First-principles data

monoclinic Rh3In2Al(001) slab (P2/m, monoclinic) by r²SCAN -> r2SCAN E_ads(H2, molecular) -0.15 eV
Mg2Mo3O8 (P63mc), (10-10) surface by r²SCAN -> r2SCAN E_ads(H2, molecular) -0.23 eV
monoclinic K6Bi2O(111) slab (C2/c, monoclinic) by r²SCAN -> r2SCAN E_ads(H2, molecular) -0.07 eV
trigonal Ba4Ir9O27(0001) slab (P-3m1, trigonal) by r²SCAN -> r2SCAN E_ads(H2, molecular) -0.08 eV
rhombohedral LaAgO2(01-12) slab (R-3m, rhombohedral) by r²SCAN -> r2SCAN E_ads(H2, molecular) -0.08 eV
orthorhombic Ti4PdZnGa10(111) slab (Immm, orthorhombic) by r²SCAN -> r2SCAN E_ads(H2, molecular) -0.46 eV
hexagonal Ca2IrO4(10-10) slab (P-62m, hexagonal) by r²SCAN -> r2SCAN E_ads(H2, molecular) -0.15 eV
ScHf4TaO12 (Cmm2), (010) surface by r²SCAN -> r2SCAN E_ads(H2, molecular) -0.25 eV
rhombohedral Lu2CTe(10-14) slab (R-3m, rhombohedral) by r²SCAN -> r2SCAN E_ads(H2, molecular) -0.17 eV
rhombohedral W3Mo3Te8(01-12) slab (R-3, rhombohedral) by r²SCAN -> r2SCAN E_ads(H2, molecular) -0.53 eV
tetragonal ZrOs2Si2(001) slab (I4/mmm, tetragonal) by r²SCAN -> r2SCAN E_ads(H2, molecular) -0.30 eV
orthorhombic K16Zn8OTe15(010) slab (Pmn21, orthorhombic) by r²SCAN -> r2SCAN E_ads(H2, molecular) -0.12 eV
tetragonal Pd2PtAs(110) slab (I-4, tetragonal) by r²SCAN -> r2SCAN E_ads(H2, molecular) -0.17 eV
NiCu4Ge (P21/m), (001) surface by r²SCAN -> r2SCAN E_ads(H2, molecular) -0.36 eV
tetragonal UAl2Si(001) slab (P4/mmm, tetragonal) by r²SCAN -> r2SCAN E_ads(H2, molecular) -0.14 eV
rhombohedral Pd2Nb5Mo2N6(0001) slab (R3m, rhombohedral) by r²SCAN -> r2SCAN E_ads(H2, molecular) -0.31 eV